First-principles data

When PbBiAuS3 [R3m] is calculated with rev-vdW-DF2, the density is 7.00 g/cm³ and the energy above competing phases is 57 meV/atom. We ran r²SCAN on Hf3SiC4 [R3m] and found that its density is 10.35 g/cm³, its energy above competing phases is 290 meV/atom, its cohesive energy is 7.41 eV/atom and its states at Fermi level is 0.03 per eV per atom.